DFT results

Bi2InO4F (C2/m, no. 12), +1.6% biaxial strain in the (001) plane, other dimensions held by r²SCAN => optical transition energy (median) 6.643 eV, strain energy 4.655 meV per atom, mean in-plane stress σ_∥ (positive = tensile) 3.673 GPa
WTa3S8 (tungsten tantalum sulfide) (P-6m2, no. 187) by HSE => electronic density of states near the Fermi level (within about 0.4 eV) 0.388 states/eV per atom
zinc-blende MgSe, +3% biaxial strain in the (001) plane, other dimensions held by GGA-PBEsol => optical transition energy (median) 5.640 eV, strain energy 13.31 meV per atom, mean in-plane stress σ_∥ (positive = tensile) 2.708 GPa
LuInCl6 (lutetium indium chloride) (C2/c, no. 15) by Hartree-Fock => calculated energy gap 12.54 eV
intermetallic LiAg6Al (P4/mmm, no. 123) by SevenNet-l3i5 (machine-learned potential) => atomic volume 17.2 Å³/atom
intermetallic ScCu5 (F-43m, no. 216) by GGA-PBEsol (remark: without LO-TO splitting) => top zone-centre optical mode 362 cm⁻¹
Sr2Cr2O5 (Pmmm), no spin by LDA (remark: doubtful) => electronic density of states near the Fermi level (within about 0.2 eV) 0.672 states/eV per atom
intermetallic RuIrNi3Al5 (P4mm, no. 99) by LDA => electronic density of states near the Fermi level (within about 0.2 eV) 0.436 states/eV per atom